Within HSE06+SOC, a ZnxCd1−xSe (x = 0.3125)/Cd0.75Mg0.25S0.6875Se0.125Te0.1875 heterostructure, pseudomorphic on InP(001) is found to have a CBO (Cd0.75Mg0.25S0.6875Se0.125Te0.1875 − Zn0.3125Cd0.6875Se) of 0.217 eV, a VBO (Zn0.3125Cd0.6875Se − Cd0.75Mg0.25S0.6875Se0.125Te0.1875) of -0.0101 eV, a calculated band gap of Zn0.3125Cd0.6875Se of 1.56 eV and a calculated band gap of Cd0.75Mg0.25S0.6875Se0.125Te0.1875 of 1.76 eV.
the hexagonal Re(10-10)/olivine-type BeAl2O4(100) interface was studied in r2SCAN+rVV10 (remark: this method failed a lab check: work of separation), where its ideal work of separation equals 2.86 J/m2.
Within r2SCAN+rVV10, P-4m2 AlGaAs2(100) [zincblende (110)] on F-43m AlAs(110) is found to have an ideal work of separation of 1.99 J/m2, a minimum distance across the interface d_min of 2.45 angstrom and a potential step due to the interface dipole of -0.00371 eV.
the orthorhombic Co2Si(101)/hexagonal Si3N4(10-10) interface was studied in r2SCAN+rVV10, where its minimum distance across the interface d_min equals 1.83 angstrom and its potential step due to the interface dipole equals -0.299 eV.
Im-3m Li(100) on C2 Ni5Ge3(110) was studied in r2SCAN+rVV10, where its ideal work of separation equals 2.48 J/m2, its minimum distance across the interface d_min equals 2.42 angstrom and its ΔΦ (Li relative to Ni5Ge3) equals -1.61 eV.
Within r2SCAN+rVV10, the TiSi2(111) (Fddd)/6H SiC(10-10) interface is found to have a minimum distance across the interface d_min of 1.93 angstrom.
Within r2SCAN+rVV10 with HSE06 band edges, a cubic AlP(110)/cubic ZnS(110) junction is found to have a VBO (AlP − ZnS) of 0.725 eV and a CBO (AlP − ZnS) of -0.414 eV.
Within r2SCAN+rVV10 with HSE06 band edges, an orthorhombic YCuS2(100)/tetragonal AlInAs2(100) [zincblende (110)] junction is found to have a VBO (YCuS2 − AlInAs2) of -1.10 eV and a CBO (YCuS2 − AlInAs2) of 0.156 eV.
Within r2SCAN+rVV10 with HSE06 band edges, a tetragonal La2Pd2O5(100)/cubic Si(111) junction is found to have a VBO (La2Pd2O5 − Si) of -1.58 eV and a CBO (La2Pd2O5 − Si) of 0.168 eV.
Within r2SCAN+rVV10, the hexagonal InGaO3(0001)/orthorhombic Sr2PdO3(101) interface is found to have an ideal work of separation of 0.982 J/m2, a minimum distance across the interface d_min of 1.87 angstrom and a potential step due to the interface dipole of 2.61 eV.
Within r2SCAN+rVV10, the orthorhombic Ni2Ge(100)/δ-Ni2Si(100) interface is found to have an ideal work of separation of 3.95 J/m2, a minimum distance across the interface d_min of 2.27 angstrom and a ΔΦ (Ni2Ge relative to Ni2Si) of 0.0905 eV.
fcc Ag(111) on a tetragonal TlInSe2(110) substrate was studied in r2SCAN+rVV10 with HSE06 band edges (remark: this method failed a lab check: a barrier's change between two metals on one substrate), where its n-SBH equals -0.0211 eV and its p-SBH equals 0.969 eV.